Calculated properties

Within hybrid DFT (HSE06), Al₂InPAs₂ (P3m1, No. 156) (uniaxial ε_[0001] = +2%, ε⊥ = 0) is found to have a theoretical smallest direct gap of 1.562 eV.
Within hybrid DFT (HSE06), SnSe2O6 (P21/c) (-1.2% biaxial strain in the (100) plane) is found to have a theoretical smallest direct gap of 5.291 eV, an elastic strain energy of 0.773 meV per atom and a mean biaxial stress (tension positive) of -0.648 GPa.
ZrCa₆Se₈ (Fm3̄m, No. 225) (biaxially strained by -0.75% in the (001) plane) was studied in hybrid DFT (HSE06), where its theoretical smallest direct gap equals 2.542 eV, its elastic strain energy equals 1.063 meV per atom and its mean biaxial stress (tension positive) equals -0.845 GPa.
BiTlMg (F4̄3m, No. 216) was studied in DFT-PBEsol, where its theoretical smallest direct gap equals 0.419 eV.
GaAuCs₂H₆ (Cm, No. 8) was studied in hybrid DFT (HSE06) (remark: doubtful: it relaxed to a cell whose proportions differ from the given one's by over 8%), where its theoretical smallest direct gap equals 5.028 eV.
Within PBEsol+D3(BJ), HgCl (I4/mmm) is found to have a theoretical smallest direct gap of 2.873 eV.
Within hybrid DFT (HSE06), wurtzite gallium mononitride (P6₃mc, No. 186) (uniaxial ε_[11̄00] = +2.4%, ε⊥ = 0) is found to have a theoretical smallest direct gap of 2.974 eV. In experiments on unstrained GaN (P63mc), the band gap is 3.4 eV (bulk).
Within M08-HX, Al₃InP₄ (I4̄2m, No. 121) is found to have a theoretical smallest direct gap of 4.189 eV.